According to r2SCAN, the La-Cu-Zn compound LaCu4Zn2 (No. 139) has a theoretical E_g of 0.00 eV.
At the HSE06 level, Be2Zn3Se4Te (No. 160) shows a wavenumber of the lowest-lying optical phonon at the Brillouin zone centre (negative if imaginary) of 41.03 1/cm.
At the PBEsol level, Z-phase TaCrN (P4/nmm) (+0.5% biaxial strain in the (100) plane) shows an electronic density of states near the Fermi level (within about 0.2 eV) of 0.342 states/eV per atom, a strain energy E_s of 0.963 meV atom⁻¹ and a mean in-plane normal stress in the tension-positive convention of 2.797 GPa.
According to TM, Rb2LuGaBrCl5 (P1) (remark: doubtful: it includes the strain energy of another functional's geometry) has a formation energy referenced to the R-3 phases of Rb2LuGaBr6 and Rb2LuGaCl6 of -2.464 meV atom⁻¹.